DFT results

compound; space group; case; functional; result
InAl3C3; P-6m2, no. 187; C-site N (5-fold site), 16.7% N; optB88-vdW; electronic DOS in a window of about ±0.4 eV centered on the Fermi energy 0.204 states/eV per atom
B3C6PN2; P1, no. 1; -; HSE03; calculated energy band gap 2.56 eV